With BLYP, we obtain for monoclinic KRbSbScTe<sub>4</sub> in #10 (remark: doubtful: it includes the strain energy of another functional's geometry) an enthalpy of mixing ΔH<sub>mix</sub> from the P2/m end members K<sub>2</sub>ScSbTe<sub>4</sub> and Rb<sub>2</sub>ScSbTe<sub>4</sub> of 5.985 meV atom⁻¹.